| crystal | space group | case | theory | remark | result |
|---|---|---|---|---|---|
| Si | Fd-3m | ordered alloy with In on 1 of 16 Si sites, neutral Si15In cell of symmetry F-43m, in tension along [111], other stresses relaxed | RPBE | not checked against measurements; earlier instabilities weren't tested | tensile σ_ideal (first true-stress peak) 15.1 GPa; engineering strain at the peak of the tensile stress–strain curve 16.4 %; Δσ_ideal/σ_ideal(pure host) -18.0 % |
| gas-phase reaction TiMe4 + H2O → TiMe3(OH) + CH4 | - | - | ωB97M-V//PBE0-D3(BJ) | not checked against measurements | enthalpy of reaction at 298 K -178.0 kJ mol⁻¹; free energy change ΔG for the reaction at 298 K, 1 bar -182 kJ mol⁻¹; free energy change ΔG for the reaction at 500 K, 1 bar -185 kJ mol⁻¹; free energy change ΔG for the reaction at 700 K, 1 bar -187 kJ mol⁻¹ |
| AlMe3 adsorbed on bare bixbyite In2O3(111) | - | coverage 0.56 per nm², reacted: split into AlCH3 (on O) and C2H6 (unbound), 2 Al-C bonds opened and 1 C-C bond formed | rev-vdW-DF2//r2SCAN+rVV10 | not checked against measurements; electrons probably enter the slab's conduction band, so it's sensitive to the cell and method; counts from the monomer, though the vapour can be largely dimers; other products may be lower | adsorption energy with surface reaction, referenced to the gas-phase molecule (exothermic negative) -4.58 eV |
| 4H-SiC | - | missing carbon atom, 4H polytype, charge +1, spin 1/2, on the quasi-cubic site of C, about Cs symmetry, nucleus: Si with 3 C at 1.85 to 1.90 Å, with the most spin | r2SCAN on HSE06 geometries | the isotropic part lacks core polarization | Si-29 contact hyperfine constant -177 MHz; b(²⁹Si) (A∥ = a + 2b) -21.6 MHz |
| MoH2(cyclo[CCHCHCHCH])Cp adsorbed on Si-terminated Mo5Si3(110) | - | - | RPBE//rev-vdW-DF2 | the same calculation in rev-vdW-DF2 missed its lab check | formation energy referenced to solid Mo and gas-phase CH4 and H2 13.11 eV |
| a free-standing (112) film of 8 cation layers cut from tetragonal (P42/nmc) ZrO2 | - | indexed on a 3.6 × 3.6 × 5.2 Å cell, at +1.5% biaxial strain, bare | one-shot HSE06 on r2SCAN+rVV10 orbitals and geometries | not checked against measurements | energy of the corresponding bulk at the same strain with respect to unstrained monoclinic (P21/c) bulk 112.3 meV per cation |
| ZrO2:Y (Pca2₁, 6.25% cation-site substitution, 1.56% of O sites vacant for charge balance) | - | (111) layer under equibiaxial strain of -1%, one Zr30Y2O63 special quasi-random cell, domain-wall-free switching with interchange of spacer and polar sublayers | PBEsol | the same calculation in r2SCAN+rVV10 missed its lab check; real films switch at far lower fields | forward intrinsic coercive field (maximum-slope estimate from the switching path) 7.1 MV/cm; ideal coercive field from the steepest point of the switching energy profile, backward 5.1 MV/cm |
| dissociative electron attachment to gas-phase InF3(THF) yielding F⁻ and InF2(THF) | - | thf: tetrahydrofuran | ωB97M-V//ωB97X-D3(BJ) | not checked against measurements | reaction threshold energy from thermochemistry at 0 K 1.40 eV |
| H2* + F* → HF* + H* on an Al-terminated Al3Ta(110) slab | - | - | rev-vdW-DF2 | - | r‡(H–H), breaking bond 1.63 Å; transition-state H–F distance for the bond being formed 0.96 Å; abs(ν_imag) at the TS, rigid slab 12 cm^-1; net Bader charge of the adsorbate at the transition state -0.90 e; ZPE correction to E_a,fwd 0.07 eV |
| polar o-phase (Pca21) Hf0.5Zr0.5O2 containing uncompensated O vacancies at a site concentration of 1.56% | - | one Hf16Zr16O63 quasi-random supercell as a single-domain (111) film, equibiaxial strain of +2%, Voigt axes set with 1 on the long axis and 3 on the polarization vector counted from the fluorite structure | r2SCAN+rVV10 | not checked against measurements | elastic stiffness C11 319 GPa; elastic stiffness C22 377 GPa; elastic stiffness C33 365 GPa; elastic stiffness C23 113 GPa; elastic stiffness C13 83 GPa; elastic stiffness C12 114 GPa |
| the reaction AlH2(MeCp)* → AlH2* + (MeCp)* on Al/Sc-terminated Al3Sc(111) | - | - | rev-vdW-DF2 | this method missed its lab check; DFT didn't follow the whole path | activation barrier relative to the adsorbed reactant 0.25 eV; transition-state energy relative to the gas-phase reactant -1.56 eV |
| H3O⁺-mediated Si–C bond hydrolysis in SiF3–CH3 (low-k SiCOH cluster model) in aqueous solution | - | microsolvated by 3 extra waters, 1 mol/L etchant, associative route | r2SCAN-D4/SMD//B3LYP-D4 | this method missed its lab check; probably too high, as the hydronium must stay beside the bond | Gibbs energy of the fourth transition state relative to the separated reactants (Si-O forms, Si-C breaks and 3 H transfers, 25 °C) 164.7 kJ/mol; product-complex free energy at 25 °C, referenced to the free reactants -38.4 kJ mol⁻¹ |
| the gas-phase dissociative electron attachment e⁻ + MeC≡CMe → CH3CCCH2⁻ + H | - | parent molecule: 2-butyne | ωB97M-V//ωB97X-D3(BJ) | not checked against measurements | reaction threshold energy from thermochemistry at 0 K 3.16 eV |
| monoclinic HfO2 | P21/c | interstitial Ir, net spin 0 μB at charge +1 and 1 μB at charge 0 | DD-r2SCAN | one charge is never the lowest (negative U); such values missed their lab check | ΔE_rel at q = +1, initial geometry q = 0 2.11 eV; Huang–Rhys S of the final charge state +1 after a vertical transition at the geometry of charge state 0 85; energy of the effective phonon mode at charge +1, 1D configuration coordinate for the +1/0 transition 22 meV; ΔE_rel at q = 0, initial geometry q = +1 0.79 eV; Huang–Rhys S of the final charge state 0 after a vertical transition at the geometry of charge state +1 30; energy of the effective phonon mode at charge 0, 1D configuration coordinate for the +1/0 transition 19 meV |
| Cl at the Σ7 (321)[-111] symmetric tilt grain boundary in bcc Mo | - | one solute atom per 0.93 nm² | RPBE | the same calculation in r2SCAN missed its lab check | lowest segregation energy, referenced to a substitutional site in bulk Mo (negative values favour segregation) -1.86 eV |
| solid Zr(C6H6NO)2(NMe2)2 (C6H6NO has SMILES Cc1cccc([O-])n1) | - | molecular crystal, space group P-1, 2 formula units per primitive cell, hypothetical packing copied from the Ti analogue | rev-vdW-DF2 | this method missed its lab check on differences between like compounds; this functional's sublimation energies depend on the pseudopotentials | E_sub (no ZPE or thermal corrections) 132.3 kJ mol⁻¹; molar enthalpy of sublimation at T = 298 K, taken as the electronic sublimation energy minus 2RT 127.3 kJ mol⁻¹; cohesive energy of the crystal relative to unrelaxed molecules 137.7 kJ mol⁻¹; monomer relaxation energy E(optimized) − E(crystal geometry) -5.4 kJ mol⁻¹ |